{"compound": "orthorhombic Ba2PtGa3", "space_group": "Fmmm", "method": "r²SCAN", "spectral position of the reflectivity minimum [nm]": 410, "dip reflectance [%]": 30}
{"compound": "rhombohedral Sr2MgRhZn6", "space_group": "R-3m", "method": "r²SCAN", "spectral position of the reflectivity minimum [nm]": 390, "dip reflectance [%]": 45}
{"compound": "orthorhombic ordered Ag2Te0.5S0.5", "space_group": "Imma", "method": "r²SCAN", "spectral position of the reflectivity minimum [nm]": 510, "dip reflectance [%]": 26}
{"compound": "rhombohedral BaEuPBr", "space_group": "R3m", "method": "r²SCAN+rVV10", "spectral position of the reflectivity minimum [nm]": 400, "dip reflectance [%]": 20}
{"compound": "tetragonal YMg4Zn2", "space_group": "P42/mnm", "method": "r²SCAN", "spectral position of the reflectivity minimum [nm]": 430, "dip reflectance [%]": 60}
{"compound": "rhombohedral Bi3O3S", "space_group": "R-3", "method": "r²SCAN", "spectral position of the reflectivity minimum [nm]": 610, "dip reflectance [%]": 17}
{"compound": "trigonal Ba3Mg2Au4Ga2", "space_group": "P-3m1", "method": "r²SCAN", "spectral position of the reflectivity minimum [nm]": 690, "dip reflectance [%]": 61}
{"compound": "Sn6As2Te3Se", "space_group": "C2/m", "method": "r²SCAN+rVV10", "spectral position of the reflectivity minimum [nm]": 480, "dip reflectance [%]": 70}